pristine W(110), Si atom (bonded to 2 N and 2 C) of intact adsorbed SiMe2(NMe2)2, surface concentration Γ = 0.88 nm⁻² by PBEsol ΔSCF on r²SCAN+rVV10 geometries (remark: its lab check passed, but had no case like this; at best metastable, as a reacted form is lower; the hole is probably overscreened in this small cell) => Si 2p3/2 BE (vs. EF, one-point calibration to experiment) 101.94 eV
bare (0001)-oriented β-Si3N4 surface, surface Si atom (bonded to 3 N, and to C of the adsorbate; 0.3 Å below the adsorbate-free surface's top heavy atom) beside reacted acetylacetone (enol) (split into C5H7O2 (on N and Si) and H (on N)), surface concentration Γ = 0.67 nm⁻² by PBEsol ΔSCF on r²SCAN+rVV10 geometries (remark: its lab check passed, but had no case like this; the surface is metastable, as it has a lower form; other products may be lower) => silicon 2p3/2 ionisation energy referred to the adsorbate-free surface's vacuum level after calibration against a single measured line 106.92 eV, Si 2p3/2 core-level shift with respect to the substrate line 0.20 eV
bare Si(100), with buckled dimers (p(2×2)), surface Si atom (bonded to 3 Si, and to C of the adsorbate; 0.4 Å below the adsorbate-free surface's top heavy atom) beside intact adsorbed Pt(MeCp)Me3, coverage 0.85 per nm² by HSE06 ΔSCF on r²SCAN+rVV10 geometries (remark: its lab check passed, but had no case like this; partly dissociated, with a bond stretched by over 18%; at best metastable, as a reacted form is lower) => silicon 2p3/2 ionisation energy referred to the adsorbate-free surface's vacuum level after calibration against a single measured line 104.38 eV, Si 2p3/2 core-level shift with respect to the substrate line 0.09 eV
(101) surface of α-cristobalite SiO2 with a single-silanol density of 4.9 nm⁻², surface Si atom (bonded to 3 O, and to C of the adsorbate; 1.6 Å below the adsorbate-free surface's top heavy atom) beside reacted C2H2 (turned into C2H3O (with OH from the slab, on Si)), surface concentration Γ = 0.61 nm⁻² by HSE06 ΔSCF on r²SCAN+rVV10 geometries (remark: its lab check passed, but had no case like this; other products may be lower) => silicon 2p3/2 ionisation energy referred to the adsorbate-free surface's vacuum level after calibration against a single measured line 108.08 eV, Si 2p3/2 core-level shift with respect to the substrate line -0.61 eV
bare CoSi2(111), ending in a Si-Co-Si trilayer, surface Si atom (bonded to 4 Co and 2 Si, and to Zr of the adsorbate; 1.5 Å below the adsorbate-free surface's top heavy atom) beside reacted ZrCl4 (split into Cl3Zr (on Co and Si) and Cl (on Co and Si)), coverage 0.91 per nm² by RPBE ΔSCF on r²SCAN+rVV10 geometries (remark: its lab check passed, but had no case like this; other products may be lower) => Si 2p3/2 BE (vs. EF, one-point calibration to experiment) 99.45 eV, Si 2p3/2 core-level shift with respect to the substrate line -0.05 eV
bare amorphous InGaZnO4 substrate, Si atom (in H8NSi3; bonded to 2 H and N, and to O of the surface) of reacted trisilylamine (split into H8NSi3 (on O and Zn) and H (on Ga)), surface concentration Γ = 0.86 nm⁻² by PBEsol ΔSCF on r²SCAN+rVV10 geometries (remark: its lab check passed, but had no case like this; one small patch, and a learned potential made the glass; other products may be lower) => silicon 2p3/2 ionisation energy referred to the adsorbate-free surface's vacuum level after calibration against a single measured line 107.49 eV
clean α-Al2O3(0001) surface, Si atom (bonded to 3 H and N; one of 2 alike) of intact adsorbed trisilylamine, surface concentration Γ = 0.73 nm⁻² by HSE06 ΔSCF on r²SCAN+rVV10 geometries (remark: its lab check passed, but had no case like this; at best metastable, as a reacted form is lower) => silicon 2p3/2 ionisation energy referred to the adsorbate-free surface's vacuum level after calibration against a single measured line 106.34 eV
bare NiSi (010) substrate (Pnma axes, b < a, c), Si atom (bonded to 4 H, and to 2 Ni of the surface) of intact adsorbed SiH4, surface concentration Γ = 0.89 nm⁻² by PBEsol ΔSCF on r²SCAN+rVV10 geometries (remark: its lab check passed, but had no case like this; the thin slab distorts; the surface is metastable, as it has a lower form; at best metastable, as a reacted form is lower) => Si 2p3/2 BE (vs. EF, one-point calibration to experiment) 100.19 eV, Si 2p3/2 core-level shift with respect to the substrate line 0.42 eV
OH/H-terminated Si0.5Ge0.5(100) (OH on Si and H on Ge of each dimer, alternating sides along the row), surface Si atom (bonded to 3 Ge, and to O of the adsorbate; 2.8 Å below the adsorbate-free surface's top heavy atom) beside reacted H2O2 (split into O (on Si), OH (on Si) and H2O (with OH from the slab, with no bond to the surface)), surface concentration Γ = 0.82 nm⁻² by PBEsol ΔSCF on r²SCAN+rVV10 geometries (remark: one random arrangement of the alloy; other products may be lower) => silicon 2p3/2 ionisation energy referred to the adsorbate-free surface's vacuum level after calibration against a single measured line 104.59 eV, Si 2p3/2 core-level shift with respect to the substrate line 0.83 eV
p(2×2)-O/Ir(111) (0.25 ML, fcc hollow), Si atom (in ClSi; bonded to Cl, and to O and 2 Ir of the surface) of reacted SiH3Cl (split into ClSi (on Ir and O), 2 × H (on Ir) and OH (with O from the slab, with no bond to the surface)), surface concentration Γ = 0.98 nm⁻² by RPBE ΔSCF on r²SCAN+rVV10 geometries (remark: its lab check passed, but had no case like this; other products may be lower) => Si 2p3/2 BE (vs. EF, one-point calibration to experiment) 100.94 eV
bare MgO(100), Si atom (in H9NSi3; bonded to 2 H and N, and to O of the surface) of reacted trisilylamine (rearranged), coverage 0.71 per nm² by PBEsol ΔSCF on r²SCAN+rVV10 geometries (remark: its lab check passed, but had no case like this; other products may be lower) => silicon 2p3/2 ionisation energy referred to the adsorbate-free surface's vacuum level after calibration against a single measured line 105.60 eV
pristine Ru(0001), Si atom (in ClSi; bonded to Cl, and to 3 Ru of the surface) of reacted SiCl2 (split into ClSi (on Ru) and Cl (on Ru)), surface concentration Γ = 0.99 nm⁻² by PBEsol ΔSCF on r²SCAN+rVV10 geometries (remark: its lab check passed, but had no case like this; other products may be lower) => Si 2p3/2 BE (vs. EF, one-point calibration to experiment) 99.51 eV
clean RuAl(110), Si atom (in SiH2; bonded to 2 H, and to 2 Ru of the surface) of reacted SiH4 (split into SiH2 (on Ru) and 2 × H (on Ru)), surface concentration Γ = 1.00 nm⁻² by PBEsol ΔSCF on r²SCAN+rVV10 geometries (remark: its lab check passed, but had no case like this; other products may be lower) => Si 2p3/2 BE (vs. EF, one-point calibration to experiment) 98.86 eV
bare C54-TiSi2(001), surface Si atom (bonded to 3 Si and 4 Ti, and to C of the adsorbate; 0.1 Å above the adsorbate-free surface's top heavy atom) beside intact adsorbed hexafluoroacetylacetone (enol), coverage 0.64 per nm² by RPBE ΔSCF on r²SCAN+rVV10 geometries (remark: its lab check passed, but had no case like this; the thin slab distorts; the surface is metastable, as it has a lower form) => Si 2p3/2 BE (vs. EF, one-point calibration to experiment) 99.59 eV, Si 2p3/2 core-level shift with respect to the substrate line 0.51 eV
pristine Cu(111), Si atom (in ClH2Si; bonded to 2 H and Cl, and to 3 Cu of the surface) of the adsorbed product of the step SiH2Cl2 → SiH2Cl* + Cl*, surface concentration Γ = 1.14 nm⁻² by PBEsol ΔSCF on r²SCAN+rVV10 geometries (remark: its lab check passed, but had no case like this; the product may have lower forms) => Si 2p3/2 BE (vs. EF, one-point calibration to experiment) 100.28 eV
Mo(110) with one threefold-site O atom per two top-layer Mo atoms (2×1 periodicity), Si atom (in C6H15O3Si; bonded to 3 O, and to O of the surface) of reacted Si(OEt)4 (split into C6H15O3Si (on Mo and O) and C2H5O (on Mo)), surface concentration Γ = 0.89 nm⁻² by r²SCAN ΔSCF on r²SCAN+rVV10 geometries (remark: its lab check passed, but had no case like this; other products may be lower) => Si 2p3/2 BE (vs. EF, one-point calibration to experiment) 102.55 eV